First-principles data

- oxygen vacancy near the a-SiO2/a-InGaZnO4 interface, d_int = 3.1 Å (in a-InGaZnO4, from interface #2): DFT (r2SCAN) (remark: one site in one model; a metastable level in HSE06; the glass itself may hold the carrier; a lower structure may be missing; the same calculation in HSE06 missed its lab check) E(+2/+1) − EV, with EV of amorphous InGaZnO4 1.49 eV